Computed values

According to PET-OMAD-S (machine-learned potential), tetragonal In1 Pd6 Sb1 (space group I4/mmm, no. 139) has a V/N of 16.0 Å³/atom.
According to HSE06 hybrid DFT, orthorhombic Cu1 Ge3 Sr1 (space group Fmm2, no. 42) has a V/N of 20.2 Å³/atom.